Calculated properties

bare Si(111) reconstructed 2×2 with adatoms and rest atoms, C atom (in CH3; bonded to 3 H, and to Si of the surface; one of 2 alike) of reacted InMe3 (split into CH3In (on Si) and 2 × CH3 (on Si)), surface coverage 0.65 nm⁻²; r²SCAN ΔSCF on r²SCAN+rVV10 geometries (remark: not checked against measurements; the real surface's full reconstruction is left out; other products may be lower); EB(C 1s) − EB(C 1s, C bonded to 3 H and In in gas-phase InMe3) -0.68 eV; initial-state effect on the C 1s CLBE shift, referenced to C bonded to 3 H and In in InMe3 vapor 0.91 eV; final-state (screening) part of the C 1s shift relative to C bonded to 3 H and In in gaseous InMe3 -1.59 eV